Relaxed structures from a DFT study of Co substituting for Al at the coincidence interface of Al-terminated θ-CuAl2(001) with Ti(0001)

They can include metastable forms and reference structures, such as a clean host or a free molecule. Learned potentials proposed many of the starting structures, and made any amorphous part.

A periodic cell (Al60Cu30Ti60), relaxed in r2SCAN with the first 33 atoms held:
150
Lattice="6.0007 6.0007 0 -12.0015 6.0007 0 -1.7239 -0.3663 21.6312" pbc="T T T"
Cu -4.832 5.656 0.276
Al -7.832 8.625 0.277
Al -4.163 10.399 0.41
Al -1.536 2.36 0.466
Ti 0.922 6.165 18.392
Ti -7.492 8.605 18.368
Ti -3.84 4.972 18.502
Ti -0.301 1.353 18.566
Ti -6.139 2.636 18.611
Ti 3.599 5.186 18.623
Ti -8.747 3.722 18.656
Ti -0.957 4.064 18.813
Ti -9.323 6.45 18.86
Ti -4.796 7.582 18.874
Ti 1.766 3.114 19.14
Ti -6.548 5.341 19.232
Ti -2.065 6.854 19.246
Ti -3.009 1.9 19.301
Ti -5.499 10.45 19.293
Cu -2.578 4.207 20.701
Cu 0.561 7.338 20.675
Cu -8.02 9.751 20.707
Al -4.906 3.702 20.839
Cu -11.01 6.674 20.825
Al 1.985 5.353 20.946
Al -6.831 7.6 20.859
Al -1.377 0.163 21.082
Al -0.518 2.738 21.098
Al -9.131 5.097 21.092
Al -7.426 2.849 21.201
Al -4.099 6.186 21.247
Cu -3.94 8.69 21.194
Al -0.828 5.589 21.53
Cu -3.8 7.808 1.301
Cu -6.836 10.85 1.317
Cu -0.94 4.807 1.39
Cu -9.983 7.789 1.414
Cu 2.069 7.753 1.379
Cu -6.702 4.527 1.494
Al -7.866 6.678 2.38
Al -5.948 8.685 2.455
Al -2.954 3.807 2.575
Al 3.086 3.818 2.611
Al 1.133 5.729 2.64
Al 4.145 6.748 2.63
Al -1.914 6.788 2.569
Al -2.8 9.747 2.595
Al 0.086 2.759 2.655
Al -10.774 5.705 2.68
Al -4.87 5.793 2.731
Al 0.063 8.61 2.72
Cu -3.859 1.77 3.775
Cu -0.904 4.78 3.772
Cu -9.842 7.75 3.819
Cu -3.919 7.836 3.758
Cu -6.83 10.726 3.752
Cu -6.897 4.795 3.865
Al -1.806 2.727 4.937
Al 3.086 5.677 4.939
Al -2.976 5.757 4.926
Al 0.088 0.806 4.969
Al -4.838 3.829 5.002
Al 1.175 3.829 4.988
Al 0.074 6.845 4.957
Al -5.961 6.861 5.038
Al -7.833 8.732 5.006
Al -1.836 8.732 4.982
Al -4.82 9.837 4.988
Al -8.873 5.777 5.082
Cu -3.864 1.778 6.145
Cu -0.892 4.815 6.146
Cu -3.912 7.815 6.182
Cu -6.846 10.746 6.199
Cu -6.853 4.781 6.281
Cu -9.885 7.792 6.253
Al -1.781 0.804 7.162
Al -2.948 3.89 7.248
Al 1.256 5.674 7.236
Al -1.849 6.921 7.165
Al 0.047 2.796 7.334
Al -10.866 5.775 7.311
Al -4.848 5.785 7.337
Al -2.894 9.828 7.255
Al -5.84 2.752 7.416
Al 3.169 3.73 7.393
Al -5.943 8.717 7.452
Al -7.941 6.744 7.669
Cu -3.668 1.762 8.525
Cu -0.968 5.06 8.539
Cu -3.848 7.897 8.684
Cu -6.752 10.763 8.738
Cu -6.88 4.68 8.817
Cu -10.008 7.752 8.773
Al 3.072 5.504 9.475
Al -0.724 1.281 9.595
Al -5.924 6.863 9.597
Al -1.381 7.868 9.648
Al -3.385 5.715 9.726
Al -2.224 3.382 9.812
Al 0.647 3.7 9.815
Al 0.732 6.403 9.823
Al -3.031 9.89 9.904
Al -4.986 3.298 10.005
Al -10.784 5.666 10.022
Al -8.18 9.009 9.991
Ti -8.146 6.47 10.996
Ti -5.593 9.018 11.189
Ti -3.28 1.4 11.357
Ti -1.201 5.431 11.39
Ti -3.145 7.814 11.621
Ti -10.387 7.882 11.593
Ti -7.003 11.472 11.601
Ti -7.041 4.077 11.669
Ti 1.789 4.895 11.929
Ti -0.955 2.501 12.126
Ti -3.445 4.033 12.101
Ti -5.149 6.137 12.2
Ti 0.036 7.574 12.166
Ti -9.776 4.741 12.324
Ti -8.094 9.055 12.628
Ti -5.622 3.45 14.027
Ti 3.719 5.595 13.972
Ti -7.034 5.793 13.966
Ti -2.078 6.962 13.984
Ti -4.611 8.162 13.981
Ti -3.169 2.204 14.082
Ti 1.479 3.318 14.104
Ti -1.012 4.483 14.06
Ti -9.434 6.879 14.054
Ti -5.83 10.517 14.056
Ti -8.353 3.545 14.388
Ti 1.111 6.063 14.382
Ti -0.075 1.141 14.459
Ti -3.641 4.945 14.635
Ti -7.141 8.266 14.846
Ti -0.291 7.556 16.041
Ti -9.911 5.075 16.191
Ti -8.714 9.914 16.182
Ti -1.466 2.72 16.335
Ti -5.148 6.376 16.281
Ti 2.946 6.59 16.48
Ti -6.648 4.157 16.554
Ti 0.7 4.227 16.613
Ti -1.773 5.403 16.619
Ti -10.249 7.712 16.625
Ti -4.148 3.022 16.667
Ti -12.546 5.406 16.666
Ti -7.761 6.512 16.694
Ti -2.919 7.852 16.681
Ti -5.373 9.02 16.68

A periodic cell (Al59CoCu30Ti60, net moment 2.2 μB), relaxed in r2SCAN with the first 33 atoms held:
150
Lattice="6.0007 6.0007 0 -12.0015 6.0007 0 -1.7239 -0.3663 21.6312" pbc="T T T"
Cu -4.832 5.656 0.276
Al -7.832 8.625 0.277
Al -4.163 10.399 0.41
Al -1.536 2.36 0.466
Ti 0.922 6.165 18.392
Ti -7.492 8.605 18.368
Ti -3.84 4.972 18.502
Ti -0.301 1.353 18.566
Ti -6.139 2.636 18.611
Ti 3.599 5.186 18.623
Ti -8.747 3.722 18.656
Ti -0.957 4.064 18.813
Ti -9.323 6.45 18.86
Ti -4.796 7.582 18.874
Ti 1.766 3.114 19.14
Ti -6.548 5.341 19.232
Ti -2.065 6.854 19.246
Ti -3.009 1.9 19.301
Ti -5.499 10.45 19.293
Cu -2.578 4.207 20.701
Cu 0.561 7.338 20.675
Cu -8.02 9.751 20.707
Al -4.906 3.702 20.839
Cu -11.01 6.674 20.825
Al 1.985 5.353 20.946
Al -6.831 7.6 20.859
Al -1.377 0.163 21.082
Al -0.518 2.738 21.098
Al -9.131 5.097 21.092
Al -7.426 2.849 21.201
Al -4.099 6.186 21.247
Cu -3.94 8.69 21.194
Al -0.828 5.589 21.53
Cu -3.841 7.778 1.319
Cu -6.885 10.825 1.333
Cu -1.038 4.811 1.391
Cu 2.091 7.642 1.402
Cu -10.03 7.754 1.399
Cu -6.753 4.488 1.482
Al -7.92 6.65 2.392
Al -5.998 8.657 2.473
Al 0.048 2.757 2.647
Al -3.022 3.745 2.584
Al 3.03 3.783 2.614
Al -1.973 6.774 2.621
Al -2.866 9.696 2.614
Al -10.851 5.667 2.69
Al -4.928 5.732 2.729
Al 1.063 5.675 2.658
Al 4.144 6.739 2.685
Al 0.041 8.566 2.682
Cu -6.973 4.731 3.841
Cu -0.995 4.739 3.78
Cu -9.928 7.707 3.793
Cu 2.078 7.701 3.802
Cu -4.012 7.784 3.784
Cu -6.895 10.682 3.784
Al -3.083 5.708 4.944
Al 0.01 0.724 5.037
Al -1.895 2.669 4.96
Al -4.926 3.76 4.991
Al 1.089 3.805 4.98
Al 3.05 5.629 4.998
Al -9.003 5.69 5.023
Al -6.062 6.806 5.004
Al -0.031 6.808 4.97
Al -7.911 8.694 4.989
Al -1.969 8.685 5.026
Al -4.917 9.767 5.066
Cu -3.95 1.685 6.179
Cu -6.993 4.718 6.228
Cu -1.033 4.771 6.153
Cu -10.002 7.728 6.197
Cu -4.05 7.744 6.234
Cu -6.883 10.696 6.281
Al -2.009 6.857 7.242
Al -1.896 0.66 7.348
Al -0.116 2.729 7.253
Al -3.14 3.803 7.269
Al 3.083 3.754 7.319
Al 1.084 5.599 7.288
Al -7.9 6.855 7.342
Al -5.963 2.665 7.354
Al -5.039 5.745 7.353
Al -3.016 9.692 7.416
Al -10.888 5.694 7.603
Al -5.846 8.874 7.762
Cu -1.21 4.97 8.533
Cu -3.811 1.6 8.566
Cu -10.096 7.9 8.614
Cu -7.08 4.619 8.685
Cu -4.004 7.674 8.852
Cu -6.85 10.815 9.009
Al -0.401 1.232 9.542
Al -3.575 5.461 9.605
Al -1.594 8.254 9.553
Al 2.809 5.142 9.669
Al -6.146 6.642 9.736
Al -7.97 8.649 9.691
Al -2.284 3.158 9.789
Al 0.436 3.729 9.758
Al 0.451 6.445 9.784
Al -8.932 6.099 9.877
Co -3.54 9.849 9.882
Al -5.108 3.217 9.96
Ti -5.542 9.083 11.015
Ti -3.332 1.244 11.439
Ti -1.574 5.523 11.376
Ti -7.127 4.469 11.458
Ti -10.241 8.095 11.459
Ti -12.173 5.905 11.791
Ti -2.962 8.256 11.79
Ti 1.195 4.952 11.961
Ti -7.456 7.287 11.998
Ti -0.921 2.564 12.082
Ti -3.593 3.909 12.055
Ti -0.099 7.596 12.14
Ti -9.639 4.929 12.229
Ti -4.848 6.168 12.172
Ti -8.213 9.883 12.165
Ti 3.883 5.832 13.91
Ti -5.66 3.409 14.008
Ti -0.921 4.518 13.995
Ti -9.349 6.9 14.04
Ti -2.111 6.954 14.022
Ti -4.63 8.107 13.967
Ti -5.724 10.537 14.029
Ti -3.18 2.272 14.116
Ti 1.633 3.393 14.065
Ti -6.853 5.763 14.131
Ti -8.392 3.576 14.332
Ti 0.046 1.23 14.431
Ti 1.208 6.088 14.407
Ti -3.594 4.892 14.637
Ti -7.231 8.384 14.583
Ti -0.278 7.552 16.045
Ti -8.649 9.987 16.144
Ti -9.845 5.091 16.219
Ti -1.427 2.75 16.301
Ti -5.074 6.358 16.344
Ti -2.996 0.622 16.502
Ti -6.653 4.163 16.553
Ti 0.74 4.239 16.599
Ti -12.485 5.432 16.648
Ti -1.741 5.403 16.616
Ti -10.188 7.745 16.601
Ti -5.388 9.002 16.595
Ti -4.14 3.014 16.685
Ti -7.706 6.588 16.661
Ti -2.904 7.859 16.689

A periodic cell (Al59CoCu30Ti60, net moment 1.2 μB), relaxed in r2SCAN with the first 33 atoms held:
150
Lattice="6.0007 6.0007 0 -12.0015 6.0007 0 -1.7239 -0.3663 21.6312" pbc="T T T"
Cu -4.832 5.656 0.276
Al -7.832 8.625 0.277
Al -4.163 10.399 0.41
Al -1.536 2.36 0.466
Ti 0.922 6.165 18.392
Ti -7.492 8.605 18.368
Ti -3.84 4.972 18.502
Ti -0.301 1.353 18.566
Ti -6.139 2.636 18.611
Ti 3.599 5.186 18.623
Ti -8.747 3.722 18.656
Ti -0.957 4.064 18.813
Ti -9.323 6.45 18.86
Ti -4.796 7.582 18.874
Ti 1.766 3.114 19.14
Ti -6.548 5.341 19.232
Ti -2.065 6.854 19.246
Ti -3.009 1.9 19.301
Ti -5.499 10.45 19.293
Cu -2.578 4.207 20.701
Cu 0.561 7.338 20.675
Cu -8.02 9.751 20.707
Al -4.906 3.702 20.839
Cu -11.01 6.674 20.825
Al 1.985 5.353 20.946
Al -6.831 7.6 20.859
Al -1.377 0.163 21.082
Al -0.518 2.738 21.098
Al -9.131 5.097 21.092
Al -7.426 2.849 21.201
Al -4.099 6.186 21.247
Cu -3.94 8.69 21.194
Al -0.828 5.589 21.53
Cu -3.812 7.843 1.29
Cu -6.851 10.902 1.291
Cu -0.993 4.865 1.383
Cu -9.988 7.824 1.411
Cu 2.002 7.864 1.382
Cu -6.711 4.568 1.513
Al -7.884 6.722 2.418
Al -5.964 8.747 2.443
Al -1.9 0.814 2.611
Al 0.062 2.812 2.641
Al -2.998 3.882 2.592
Al 3.051 3.893 2.561
Al 1.102 5.804 2.643
Al -1.931 6.856 2.563
Al -2.797 9.789 2.6
Al -10.772 5.749 2.667
Al -4.906 5.846 2.73
Al 0.023 8.686 2.793
Cu -3.939 7.894 3.726
Cu -6.855 10.806 3.699
Cu -3.883 1.843 3.789
Cu -0.928 4.847 3.761
Cu -9.864 7.815 3.806
Cu -6.92 4.86 3.923
Al 0.08 0.889 4.945
Al -1.831 2.802 4.94
Al -3.009 5.81 4.889
Al 3.054 5.757 4.911
Al -7.855 8.817 4.925
Al -4.804 9.938 4.922
Al 1.139 3.912 4.957
Al -5.995 6.932 4.987
Al 0.032 6.939 4.963
Al -4.884 3.901 5.053
Al -8.888 5.841 5.139
Al -1.909 8.901 5.091
Cu -0.922 4.922 6.148
Cu -3.949 7.892 6.105
Cu -6.859 10.838 6.108
Cu -3.893 1.853 6.178
Cu -9.896 7.861 6.228
Cu -6.918 4.902 6.417
Al -1.781 0.892 7.128
Al -1.873 7.061 7.09
Al 0.019 2.922 7.309
Al 3.162 3.825 7.307
Al -2.959 3.952 7.264
Al -10.851 5.808 7.342
Al 1.236 5.756 7.26
Al -4.838 5.888 7.267
Al -5.972 8.774 7.266
Al -5.83 2.868 7.498
Al -8.219 6.476 8.004
Cu -3.79 8.006 8.516
Cu -3.644 1.757 8.569
Cu -1.035 5.202 8.559
Cu -6.811 10.902 8.571
Cu -10.036 8.04 8.7
Cu -6.488 4.826 9.04
Al -0.55 1.245 9.517
Al -8.806 4.155 9.507
Al 3.029 5.279 9.613
Al -3.487 5.677 9.593
Al -5.819 7.105 9.631
Al -1.443 7.813 9.604
Al -2.192 3.349 9.815
Co -10.531 5.85 9.755
Al -7.872 8.854 9.786
Al 0.537 3.755 9.872
Al 0.752 6.436 9.865
Al -5.232 9.617 9.912
Al -4.972 3.179 10.16
Ti -8.096 6.385 10.986
Ti -1.389 5.566 11.345
Ti -3.076 1.248 11.4
Ti -10.455 7.62 11.396
Ti -3.474 7.922 11.373
Ti -6.718 11.412 11.475
Ti -7.272 3.785 11.718
Ti -5.17 5.805 11.922
Ti 1.412 4.987 12.036
Ti -0.881 2.607 12.101
Ti -9.879 4.639 12.099
Ti -6.261 8.333 12.065
Ti -3.375 3.94 12.191
Ti 0.211 7.513 12.287
Ti -8.491 9.351 12.458
Ti -6.977 5.773 13.874
Ti -9.429 6.807 13.911
Ti -2.076 6.999 13.893
Ti -0.993 4.548 14.004
Ti 3.744 5.632 13.952
Ti -5.81 10.416 14.039
Ti -3.155 2.229 14.117
Ti 1.415 3.258 14.113
Ti -5.647 3.444 14.08
Ti -4.592 7.935 14.106
Ti -8.432 3.554 14.337
Ti -0.082 1.068 14.365
Ti 1.164 6.044 14.53
Ti -3.644 4.949 14.698
Ti -7.247 8.308 14.704
Ti -0.323 7.559 16.061
Ti -9.917 5.048 16.196
Ti -8.719 9.922 16.159
Ti -1.436 2.721 16.307
Ti -5.173 6.308 16.421
Ti -3.012 0.597 16.504
Ti -6.695 4.145 16.542
Ti 0.712 4.194 16.641
Ti -12.533 5.386 16.65
Ti -1.756 5.394 16.626
Ti -7.784 6.526 16.618
Ti -10.247 7.68 16.571
Ti -4.151 3.008 16.694
Ti -2.948 7.837 16.661
Ti -5.404 8.976 16.65

A periodic cell (Al60Cu30Ti60), relaxed in r2SCAN with the first 33 atoms held:
150
Lattice="6.0007 6.0007 0 -12.0015 6.0007 0 -1.7239 -0.3663 21.6312" pbc="T T T"
Cu -4.832 5.656 0.276
Al -7.832 8.625 0.277
Al -4.163 10.399 0.41
Al -1.536 2.36 0.466
Ti 0.922 6.165 18.392
Ti -7.492 8.605 18.368
Ti -3.84 4.972 18.502
Ti -0.301 1.353 18.566
Ti -6.139 2.636 18.611
Ti 3.599 5.186 18.623
Ti -8.747 3.722 18.656
Ti -0.957 4.064 18.813
Ti -9.323 6.45 18.86
Ti -4.796 7.582 18.874
Ti 1.766 3.114 19.14
Ti -6.548 5.341 19.232
Ti -2.065 6.854 19.246
Ti -3.009 1.9 19.301
Ti -5.499 10.45 19.293
Cu -2.578 4.207 20.701
Cu 0.561 7.338 20.675
Cu -8.02 9.751 20.707
Al -4.906 3.702 20.839
Cu -11.01 6.674 20.825
Al 1.985 5.353 20.946
Al -6.831 7.6 20.859
Al -1.377 0.163 21.082
Al -0.518 2.738 21.098
Al -9.131 5.097 21.092
Al -7.426 2.849 21.201
Al -4.099 6.186 21.247
Cu -3.94 8.69 21.194
Al -0.828 5.589 21.53
Cu -3.799 7.836 1.284
Cu -6.851 10.894 1.29
Cu -0.971 4.833 1.389
Cu -9.983 7.821 1.415
Cu 2.021 7.831 1.384
Cu -6.709 4.556 1.508
Al -7.871 6.71 2.398
Al -5.954 8.73 2.419
Al -1.89 0.8 2.616
Al -2.985 3.856 2.592
Al 3.053 3.876 2.573
Al 1.1 5.788 2.644
Al -1.916 6.831 2.554
Al -2.796 9.785 2.593
Al 0.065 2.785 2.657
Al -10.776 5.749 2.658
Al -4.888 5.819 2.724
Al 0.034 8.663 2.775
Cu -3.922 7.872 3.712
Cu -6.85 10.788 3.696
Cu -3.881 1.821 3.792
Cu -0.92 4.822 3.771
Cu -9.854 7.801 3.819
Cu -6.907 4.831 3.911
Al -1.839 2.788 4.947
Al 3.054 5.731 4.908
Al -2.999 5.789 4.883
Al -7.849 8.795 4.93
Al -4.809 9.896 4.87
Al 0.081 0.881 4.954
Al -4.872 3.879 5.046
Al 1.146 3.88 4.981
Al -5.987 6.912 4.97
Al 0.038 6.907 4.962
Al -8.862 5.823 5.071
Al -1.885 8.857 5.064
Cu -3.943 7.873 6.085
Cu -6.851 10.82 6.104
Cu -3.899 1.833 6.181
Cu -0.922 4.887 6.161
Cu -9.887 7.811 6.263
Cu -6.903 4.866 6.389
Al -1.785 0.867 7.108
Al -10.646 5.512 7.131
Al -1.869 7.05 7.082
Al 0.032 2.865 7.319
Al 3.197 3.822 7.3
Al -2.985 3.945 7.26
Al 1.23 5.732 7.257
Al -4.864 5.912 7.258
Al -5.989 8.744 7.261
Al -5.839 2.856 7.501
Al -8.023 6.637 7.868
Cu -3.785 8.054 8.489
Cu -3.653 1.74 8.575
Cu -1.089 5.187 8.559
Cu -6.739 10.973 8.56
Cu -9.957 8.09 8.736
Cu -6.466 4.866 9.037
Al -8.742 4.139 9.476
Al -0.871 1.3 9.58
Al 3.013 5.285 9.602
Al -3.531 5.72 9.59
Al -5.821 7.137 9.627
Al -1.462 7.784 9.61
Al -10.563 6.012 9.77
Al -7.856 8.924 9.844
Al -2.319 3.405 9.86
Al 0.413 3.715 9.857
Al 0.707 6.399 9.854
Al -5.225 9.595 9.934
Al -5.027 3.155 10.161
Ti -8.057 6.45 11.018
Ti -3.193 1.243 11.425
Ti -1.46 5.569 11.356
Ti -3.472 7.944 11.369
Ti -6.782 11.458 11.507
Ti -10.459 7.936 11.581
Ti -7.271 3.808 11.723
Ti -5.215 5.846 11.915
Ti 1.372 4.929 11.999
Ti -1.005 2.533 12.117
Ti -9.872 4.662 12.097
Ti -6.245 8.354 12.072
Ti -3.465 3.954 12.208
Ti 0.137 7.484 12.272
Ti -8.469 9.412 12.507
Ti -6.975 5.767 13.879
Ti -9.414 6.817 13.915
Ti -2.088 6.99 13.909
Ti -1.005 4.539 13.998
Ti 3.757 5.673 13.981
Ti -5.808 10.436 14.042
Ti -3.188 2.234 14.139
Ti 1.422 3.258 14.145
Ti -5.665 3.432 14.073
Ti -4.583 7.957 14.112
Ti -8.427 3.554 14.327
Ti -0.066 1.083 14.393
Ti 1.163 6.023 14.498
Ti -3.65 4.941 14.706
Ti -7.224 8.305 14.711
Ti -0.316 7.552 16.059
Ti -9.908 5.051 16.185
Ti -8.715 9.93 16.161
Ti -1.44 2.725 16.299
Ti -5.166 6.314 16.42
Ti -3.02 0.602 16.512
Ti -6.695 4.144 16.544
Ti 0.712 4.193 16.649
Ti -1.757 5.394 16.623
Ti -7.773 6.528 16.622
Ti -10.234 7.681 16.586
Ti -4.155 3.008 16.704
Ti -12.529 5.388 16.66
Ti -2.941 7.841 16.671
Ti -5.394 8.983 16.658

A periodic cell (Al59CoCu30Ti60, net moment 2 μB), relaxed in r2SCAN with the first 33 atoms held:
150
Lattice="6.0007 6.0007 0 -12.0015 6.0007 0 -1.7239 -0.3663 21.6312" pbc="T T T"
Cu -4.832 5.656 0.276
Al -7.832 8.625 0.277
Al -4.163 10.399 0.41
Al -1.536 2.36 0.466
Ti 0.922 6.165 18.392
Ti -7.492 8.605 18.368
Ti -3.84 4.972 18.502
Ti -0.301 1.353 18.566
Ti -6.139 2.636 18.611
Ti 3.599 5.186 18.623
Ti -8.747 3.722 18.656
Ti -0.957 4.064 18.813
Ti -9.323 6.45 18.86
Ti -4.796 7.582 18.874
Ti 1.766 3.114 19.14
Ti -6.548 5.341 19.232
Ti -2.065 6.854 19.246
Ti -3.009 1.9 19.301
Ti -5.499 10.45 19.293
Cu -2.578 4.207 20.701
Cu 0.561 7.338 20.675
Cu -8.02 9.751 20.707
Al -4.906 3.702 20.839
Cu -11.01 6.674 20.825
Al 1.985 5.353 20.946
Al -6.831 7.6 20.859
Al -1.377 0.163 21.082
Al -0.518 2.738 21.098
Al -9.131 5.097 21.092
Al -7.426 2.849 21.201
Al -4.099 6.186 21.247
Cu -3.94 8.69 21.194
Al -0.828 5.589 21.53
Cu -6.827 10.771 1.325
Cu -0.927 4.722 1.418
Cu 2.231 7.489 1.385
Cu -9.98 7.714 1.391
Cu -3.783 7.728 1.35
Cu -6.698 4.468 1.482
Al -7.823 6.603 2.386
Al -5.904 8.563 2.502
Al -2.914 3.671 2.602
Al 3.127 3.689 2.639
Al 1.153 5.574 2.646
Al -1.892 6.683 2.635
Al 0.126 8.467 2.564
Al -2.777 9.641 2.612
Al 0.119 2.686 2.662
Al -10.766 5.605 2.689
Al 4.257 6.69 2.68
Al -4.813 5.677 2.753
Cu -6.799 10.604 3.745
Cu -0.904 4.669 3.836
Cu -9.813 7.62 3.771
Cu 2.171 7.606 3.759
Cu -3.854 7.691 3.844
Cu -6.852 4.659 3.853
Al -4.786 3.647 4.782
Al 3.12 5.538 4.92
Al 0.098 6.684 4.92
Al -7.718 8.518 4.91
Al 0.114 0.667 4.962
Al -1.811 2.625 4.999
Al 1.195 3.706 4.961
Al -8.823 5.587 4.998
Al -1.787 8.609 5.026
Al -4.781 9.686 5.004
Al -2.948 5.623 5.094
Al -5.774 6.657 5.203
Cu -3.86 1.67 6.134
Cu -9.793 7.612 6.159
Cu -6.81 10.577 6.185
Cu -6.662 4.536 6.274
Cu -0.911 4.693 6.252
Cu -3.726 7.731 6.311
Al -1.801 0.622 7.182
Al 0.109 2.6 7.213
Al -10.748 5.531 7.315
Al 1.289 5.478 7.258
Al -0.161 8.112 7.28
Al -8.785 9.603 7.346
Al -4.169 3.987 7.356
Al -7.66 6.606 7.363
Al -5.73 8.644 7.522
Al -2.739 9.651 7.545
Co -5.181 6.251 7.625
Al -2.412 6.181 7.845
Cu -3.74 1.539 8.484
Cu -9.864 7.509 8.546
Cu -6.593 4.481 8.702
Cu -0.698 4.574 8.673
Cu -6.779 10.668 8.707
Cu -3.859 7.762 9.184
Al -0.539 1.259 9.423
Al 1.212 3.469 9.637
Al 3.1 5.398 9.642
Al -2.465 3.304 9.688
Al -4.247 5.346 9.747
Al 0.453 6.419 9.688
Al -1.535 8.342 9.676
Al -4.634 10.121 9.736
Al -8.633 5.708 9.788
Al -6.186 6.909 9.786
Al -8.096 8.701 9.803
Al -5.044 2.926 10.021
Ti -1.904 5.799 11.062
Ti -10.462 7.487 11.445
Ti -3.388 1.209 11.508
Ti -6.807 4.474 11.511
Ti -12.67 5.702 11.559
Ti 0.765 4.928 11.846
Ti -3.194 8.482 11.755
Ti -6.036 9.043 11.758
Ti -0.998 2.613 11.911
Ti -7.791 7.084 11.973
Ti -3.632 3.985 12.086
Ti -0.118 7.554 12.137
Ti -9.676 4.98 12.232
Ti -8.723 9.763 12.212
Ti -4.813 6.346 12.31
Ti -1.086 4.581 13.897
Ti 3.771 5.744 13.938
Ti -2.193 7.018 13.893
Ti -5.674 3.43 14.011
Ti -3.196 2.294 14.109
Ti 1.389 3.351 14.061
Ti -9.43 6.902 14.133
Ti -5.725 10.652 14.074
Ti -6.829 5.852 14.156
Ti -4.583 8.219 14.162
Ti -0.119 1.262 14.29
Ti -8.358 3.687 14.321
Ti 1.161 6.066 14.333
Ti -7.27 8.487 14.44
Ti -3.658 4.929 14.723
Ti -0.328 7.572 16.005
Ti -8.742 9.964 16.113
Ti -1.479 2.761 16.322
Ti -9.883 5.084 16.285
Ti -5.12 6.383 16.391
Ti -3.063 0.62 16.479
Ti -6.684 4.194 16.57
Ti 0.677 4.256 16.58
Ti -1.763 5.433 16.621
Ti -12.553 5.478 16.615
Ti -7.758 6.656 16.62
Ti -10.29 7.746 16.612
Ti -5.459 9.032 16.64
Ti -4.179 3.018 16.695
Ti -2.936 7.893 16.685

A periodic cell (Al59CoCu30Ti60, net moment 3.2 μB), relaxed in r2SCAN with the first 33 atoms held:
150
Lattice="6.0007 6.0007 0 -12.0015 6.0007 0 -1.7239 -0.3663 21.6312" pbc="T T T"
Cu -4.832 5.656 0.276
Al -7.832 8.625 0.277
Al -4.163 10.399 0.41
Al -1.536 2.36 0.466
Ti 0.922 6.165 18.392
Ti -7.492 8.605 18.368
Ti -3.84 4.972 18.502
Ti -0.301 1.353 18.566
Ti -6.139 2.636 18.611
Ti 3.599 5.186 18.623
Ti -8.747 3.722 18.656
Ti -0.957 4.064 18.813
Ti -9.323 6.45 18.86
Ti -4.796 7.582 18.874
Ti 1.766 3.114 19.14
Ti -6.548 5.341 19.232
Ti -2.065 6.854 19.246
Ti -3.009 1.9 19.301
Ti -5.499 10.45 19.293
Cu -2.578 4.207 20.701
Cu 0.561 7.338 20.675
Cu -8.02 9.751 20.707
Al -4.906 3.702 20.839
Cu -11.01 6.674 20.825
Al 1.985 5.353 20.946
Al -6.831 7.6 20.859
Al -1.377 0.163 21.082
Al -0.518 2.738 21.098
Al -9.131 5.097 21.092
Al -7.426 2.849 21.201
Al -4.099 6.186 21.247
Cu -3.94 8.69 21.194
Al -0.828 5.589 21.53
Cu -3.818 7.808 1.303
Cu -6.868 10.857 1.299
Cu -0.993 4.819 1.392
Cu -10.016 7.783 1.388
Cu 2.044 7.752 1.388
Cu -6.72 4.514 1.488
Al -7.889 6.676 2.365
Al -5.975 8.687 2.445
Al 0.047 2.769 2.647
Al -2.995 3.805 2.586
Al 3.03 3.838 2.562
Al -1.946 6.792 2.581
Al 4.117 6.767 2.627
Al -2.825 9.742 2.599
Al -10.813 5.705 2.66
Al 1.082 5.74 2.651
Al -4.895 5.785 2.723
Al 0.034 8.601 2.729
Cu -6.881 10.735 3.712
Cu -3.893 1.764 3.796
Cu -6.929 4.79 3.85
Cu -0.95 4.781 3.784
Cu -9.888 7.76 3.765
Cu -3.954 7.836 3.759
Al -3.036 5.745 4.917
Al 3.037 5.685 4.94
Al -7.879 8.741 4.938
Al 0.043 0.812 4.951
Al -1.864 2.735 4.968
Al -4.872 3.812 4.996
Al 1.122 3.858 4.974
Al -8.942 5.751 5.01
Al 0.047 6.828 5.004
Al -6 6.865 5.007
Al -1.882 8.751 5.011
Al -4.865 9.847 4.963
Cu -6.886 10.762 6.133
Cu -3.905 1.739 6.186
Cu -0.965 4.814 6.171
Cu -9.932 7.791 6.163
Cu -3.959 7.848 6.178
Cu -6.909 4.78 6.255
Al -1.911 6.93 7.114
Al -1.813 0.785 7.181
Al -0.004 2.794 7.253
Al 3.089 3.793 7.299
Al -3.049 3.88 7.297
Al -5.874 2.727 7.361
Al -10.871 5.769 7.392
Al -4.927 5.845 7.352
Al -7.871 6.853 7.374
Al -5.951 8.765 7.404
Al 1.075 5.738 7.504
Al -2.868 9.809 7.518
Cu -3.666 1.651 8.579
Cu -1.131 5.12 8.588
Cu -10.014 7.863 8.617
Cu -6.889 10.815 8.63
Cu -6.782 4.676 8.739
Cu -3.85 7.831 8.674
Al -0.45 1.202 9.48
Al 2.938 5.264 9.64
Al -1.266 7.73 9.558
Al 0.576 3.75 9.747
Al -3.503 5.629 9.715
Al -8.894 5.792 9.676
Al -4.793 9.964 9.672
Al -2.213 3.261 9.8
Al -5.94 6.838 9.822
Al -7.907 8.737 9.78
Al -4.992 3.13 9.953
Co 0.747 6.261 10.012
Ti -1.355 5.469 11.303
Ti -3.243 1.264 11.4
Ti -10.328 7.724 11.376
Ti -3.195 8.131 11.437
Ti -7.058 4.231 11.459
Ti -6.714 11.545 11.523
Ti -7.802 6.912 11.879
Ti -5.928 8.831 11.887
Ti 1.276 4.931 11.972
Ti -0.854 2.528 12.066
Ti -3.524 3.926 12.107
Ti -9.824 4.875 12.141
Ti 0.07 7.639 12.1
Ti -4.843 6.139 12.355
Ti -8.457 9.577 12.37
Ti -2.078 6.993 13.862
Ti -0.984 4.517 13.991
Ti 3.778 5.713 13.968
Ti -3.159 2.243 14.105
Ti 1.464 3.313 14.122
Ti -5.625 3.422 14.059
Ti -6.852 5.768 14.142
Ti -9.427 6.858 14.054
Ti -5.751 10.564 14.079
Ti -8.342 3.632 14.152
Ti -4.488 8.123 14.153
Ti -0.078 1.182 14.426
Ti 1.157 6.075 14.409
Ti -7.178 8.343 14.519
Ti -3.587 4.912 14.705
Ti -0.295 7.551 16.028
Ti -8.668 9.93 16.106
Ti -9.839 5.034 16.199
Ti -1.449 2.75 16.325
Ti -5.107 6.35 16.363
Ti -3.018 0.596 16.497
Ti -6.687 4.164 16.57
Ti 0.731 4.226 16.625
Ti -1.738 5.421 16.627
Ti -7.734 6.597 16.637
Ti -10.231 7.709 16.612
Ti -5.409 8.997 16.648
Ti -4.156 3.007 16.695
Ti -12.503 5.419 16.665
Ti -2.912 7.897 16.671
